First-principles data

When Cu2MgSiTe4 (I-42m) is calculated with PBEsol, on the structure from r2SCAN+rVV10, the electronic part of the relative permittivity from the PBEsol functional is 11.09.

When wadeite-type K2TiSi3O9 is calculated with PBEsol, on the structure from HSE06, the electronic part of the relative permittivity from the PBEsol functional is 3.18.

When Pd1 Se1 Si1 (No. 198) is calculated with PBEsol, on the structure from r2SCAN+rVV10, the electronic part of the relative permittivity from the PBEsol functional is 28.98.

When Au1 P1 Rb1 (No. 64) is calculated with PBEsol, on the structure from r2SCAN+rVV10, the electronic part of the relative permittivity from the PBEsol functional is 7.78.

When corundum-type indium sulphide is calculated with PBEsol, on the structure from r2SCAN+rVV10, the electronic part of the relative permittivity from the PBEsol functional is 9.55. When In2S3 (I41/amd) is measured, the electronic permittivity is 6.5.

We ran PBEsol, on the structure from r2SCAN+rVV10 on Cs1 Hg1 Sc1 Se3 (No. 63) and found that its electronic part of the relative permittivity from the PBEsol functional is 7.32.

We ran PBEsol, on the structure from r2SCAN+rVV10 on Cs2 Sb2 Si1 (No. 72) and found that its electronic part of the relative permittivity from the PBEsol functional is 7.46.